Al2Sc (space group Fd-3m), interstitial O next to a vacancy of Sc
functional: RPBE
remark: not checked against measurements
ΔEf relative to the most stable O site (Al-rich limit set by E_f = 0 for a native defect): 0.59 eV
ΔEf relative to the most stable O site (Sc-rich limit set by E_f = 0 for a native defect): 2.44 eV
ΔEf relative to the most stable O site (midpoint chemical potentials): 1.52 eV

cubic ScAl (space group No. 221), V_Al-O_i
functional: r2SCAN
remark: not checked against measurements
ΔEf relative to the most stable O site (Sc-rich limit set by E_f = 0 for a native defect): 0.00 eV
ΔEf relative to the most stable O site (Al-rich limit set by E_f = 0 for a native defect): 0.84 eV
ΔEf relative to the most stable O site (midpoint chemical potentials): 0.37 eV